B on C's site with added H near the interface of SiO2 on the polar faces of 4H-SiC (3.8 Å into the 4H-SiC from interface 1, the Si face, (0001), of 4H-SiC against SiO2) was studied in HSE (remark: one site in one model), where its net spin moment (charge state -1) equals 1 μB and its largest Hirshfeld spin of one atom, on Si (charge state -1) equals 0.11 μB.

Within HSE, H interstitial (H_i) near the interface, o-HfO2(100) on a-SiO2 (on the a-SiO2 side, 1.5 Å from interface 2, bonds: 1 O at charge +1, 1 Hf and 1 Si at charge -1) (remark: one site in one model; the H stays a proton, with its electrons on the stack's own atoms) is found to have a net spin moment (charge state 0) of 1 μB, a length of the H atom's shortest bond, to O (charge state 0) of 0.963 Å, an intrinsic atomic orbital (IAO) charge of the H atom (charge state 0) of 0.38 e and a largest Hirshfeld spin of one atom, on Si (charge state 0) of 0.57 μB.

vacant As site near the boundary between Al2O3 and In0.5Ga0.5As(110) (distance into In0.5Ga0.5As from interface 1 of 5.0 Å, interface 1 being the upper (110) face of In0.5Ga0.5As against Al2O3, neighbours 2 Ga + 2 In) was studied in HSE (remark: one site in one model), where its net spin moment (charge state 0) equals 1 μB, its shortest distance across the vacancy, In-In (charge state 0) equals 3.11 Å and its largest Hirshfeld spin of one atom, on Ga (charge state 0) equals 0.22 μB.